Calculated properties

HfO2: monoclinic HfO2 with 1 Al and 1 H added, and 1 Hf and 2 O removed, structure 96b598 was studied in PBEsol, where its energy relative to the initial configuration equals -3.12 eV.

MgO: MgO with 1 C, 2 O, 1 Ti and 1 H added, and 1 Mg removed, in charge state +1, structure ba177f was studied in PBEsol, where its energy relative to the initial configuration equals -10.36 eV.